First-principles data

| Compound | Space group | Case | Functional | Remark | Result | measured |
|---|---|---|---|---|---|---|
| Hf4Co2Cu | R-3m | +2.4% uniaxial strain along [0001] | r2SCAN | - | mean density of states in a window of roughly ±0.2 eV centred on E_F 0.871 states/eV per atom; E_strain 2.863 meV atom⁻¹; applied uniaxial stress (σ > 0 for tension) 2.111 GPa | - |
| Ta | Im-3m | +1% biaxial strain in the (111) plane, other dimensions held | GAM | - | mean density of states in a window of roughly ±0.2 eV centred on E_F 1.349 states/eV per atom; average Fermi velocity 5.434 10⁵ m/s; E_strain 5.043 meV atom⁻¹; average in-plane stress (σ_xx + σ_yy)/2 (tensile > 0) 4.690 GPa | - |
| fcc Ir | Fm-3m | (110) biaxial strain, ε = +3% | rMS-RPBEl | - | mean density of states in a window of roughly ±0.2 eV centred on E_F 0.957 states/eV per atom; average Fermi velocity 7.498 10⁵ m/s; E_strain 61.72 meV atom⁻¹; average in-plane stress (σ_xx + σ_yy)/2 (tensile > 0) 22.27 GPa | - |
| Zr2GeC MAX phase | - | - | LDA | - | mean density of states in a window of roughly ±0.2 eV centred on E_F 0.350 states/eV per atom | - |
| Ca2Ir2Al | Immm | ε_[001] = +1.5%, uniaxial | PBEsol | - | mean density of states in a window of roughly ±0.2 eV centred on E_F 0.471 states/eV per atom; E_strain 1.451 meV atom⁻¹; applied uniaxial stress (σ > 0 for tension) 1.543 GPa | - |
| CoSc2O | R-3m | ε_[0001] = -2%, uniaxial | LDA | - | mean density of states in a window of roughly ±0.2 eV centred on E_F 0.678 states/eV per atom; average Fermi velocity 3.205 10⁵ m/s | - |
| CoPt2Ni5 | I4/mmm | ε_[001] = +0.75%, uniaxial | OFR2 | - | mean density of states in a window of roughly ±0.2 eV centred on E_F 1.152 states/eV per atom; spin polarization near E_F -66.14 %; largest atomic spin magnetic moment 1.949 Bohr magnetons | - |
| CsCoS2 | Immm | (100) biaxial strain, ε = -0.75% | r2SCAN | - | mean density of states in a window of roughly ±0.2 eV centred on E_F 0.406 states/eV per atom; spin polarization near E_F 57.26 %; largest atomic spin magnetic moment 2.460 Bohr magnetons; E_strain 0.297 meV atom⁻¹; average in-plane stress (σ_xx + σ_yy)/2 (tensile > 0) -0.216 GPa | - |
| Hf5ZrO3 | R3 | - | r2SCAN | - | mean density of states in a window of roughly ±0.2 eV centred on E_F 0.222 states/eV per atom; G_Hill 109.4 GPa; Young's modulus (Voigt–Reuss–Hill average) 274.2 GPa; elastic modulus C11 332.4 GPa; elastic modulus C12 105.2 GPa; elastic modulus C13 119.2 GPa | - |
| Ba2IrO4 | I4/mmm | +2% biaxial strain parallel to (001), zero out-of-plane strain | r2SCAN | - | mean density of states in a window of roughly ±0.2 eV centred on E_F 0.576 states/eV per atom; E_strain 11.89 meV atom⁻¹; average in-plane stress (σ_xx + σ_yy)/2 (tensile > 0) 6.076 GPa | - |
| MgPt2 | Fd-3m | - | LAK | - | mean density of states in a window of roughly ±0.2 eV centred on E_F 0.631 states/eV per atom | - |
| YRu3Si2 | P6/mmm | - | optB88-vdW | doubtful | mean density of states in a window of roughly ±0.2 eV centred on E_F 0.917 states/eV per atom | - |
| Au2SnBi | Pmmn | - | rMS-RPBEl | doubtful: the average over energy may be far from the value at the Fermi level itself, and can even change the other way | mean density of states in a window of roughly ±0.2 eV centred on E_F 0.426 states/eV per atom | - |
| CrTi2HfN4 | Cmmm | -0.5% uniaxial strain along [010] | PBEsol | - | mean density of states in a window of roughly ±0.2 eV centred on E_F 0.389 states/eV per atom; spin polarization near E_F -19.70 %; largest atomic spin magnetic moment 1.433 Bohr magnetons; E_strain 0.457 meV atom⁻¹; applied uniaxial stress (σ > 0 for tension) -2.976 GPa | - |
| ordered CdSe0.5Te0.5 | Pmmn | - | rSCAN | - | mean density of states in a window of roughly ±0.2 eV centred on E_F 0.219 states/eV per atom | - |
| Fe3Ga | Immm | - | PBEsol+SOC | - | mean density of states in a window of roughly ±0.2 eV centred on E_F 0.759 states/eV per atom; largest atomic spin magnetic moment 2.263 Bohr magnetons; largest magnitude of the atomic orbital moment μ_L 0.061 Bohr magnetons | Fe3Ga (Fm-3m): ordered moment = 1.5 μB (for Fe, 298 K, site A) |
| CrVMoN3 | P3m1 | lattice fixed to that of CrVZrN3 | PBEsol+SOC | doubtful | mean density of states in a window of roughly ±0.2 eV centred on E_F 0.659 states/eV per atom; largest atomic spin magnetic moment 2.211 Bohr magnetons; largest magnitude of the atomic orbital moment μ_L 0.024 Bohr magnetons | - |
| LaNiO3 | Imma | - | HSEsol | - | mean density of states in a window of roughly ±0.2 eV centred on E_F 0.185 states/eV per atom | - |
| CrFe3Te4 | P-43m | - | MGGAC | - | mean density of states in a window of roughly ±0.2 eV centred on E_F 0.438 states/eV per atom; spin polarization near E_F 96.04 %; largest atomic spin magnetic moment 2.557 Bohr magnetons | - |
| Lu3Pb7 | Cmmm | - | HSE06 | - | mean density of states in a window of roughly ±0.2 eV centred on E_F 0.403 states/eV per atom | - |
| TiVIr6 | P-6m2 | at a pressure of 20 GPa | PBEsol | - | mean density of states in a window of roughly ±0.2 eV centred on E_F 0.546 states/eV per atom | - |
| W7Ni | I4/mmm | - | r2SCAN | doubtful: the average over energy may be far from the value at the Fermi level itself, and can even change the other way | mean density of states in a window of roughly ±0.2 eV centred on E_F 0.649 states/eV per atom | - |
| Hf3Ta3Si4 | Amm2 | lattice fixed to that of Ti3Ta3Si4 | MS1 | - | mean density of states in a window of roughly ±0.2 eV centred on E_F 0.281 states/eV per atom | - |
| Li3Tl | Fm-3m | - | LDA | - | mean density of states in a window of roughly ±0.2 eV centred on E_F 0.367 states/eV per atom; average Fermi velocity 8.853 10⁵ m/s | - |